Calculated properties

Within r2SCAN+rVV10, intermetallic W$_5$Ir$_4$Ni (space group #123) is found to have a density of states within about 0.2 eV of the Fermi level of 0.515 states/eV per atom.
molybdenum boride (Mo$_3$B$_4$) (space group #71) was studied in rev-vdW-DF2, where its computed band gap equals 0.0 eV.